{"compound": "CH3CH2CH2CH* dissociation to CH3CH2CH2C* + H* at the (111) surface of iridium", "method": "RPBE//rev-vdW-DF2", "remark": "not checked against measurements", "reaction energy (each species adsorbed separately) [eV]": -0.95}
{"compound": "TiN(100) surface, no adsorbates or surface termination groups", "system": "reaction RuO4 → RuO3* + O* (dissociative adsorption), 1.16 nm² cell", "method": "rev-vdW-DF2//r²SCAN+rVV10", "remark": "not checked against measurements; other bonds change too", "reaction energy (from the separated reactants to the product) [eV]": -6.37}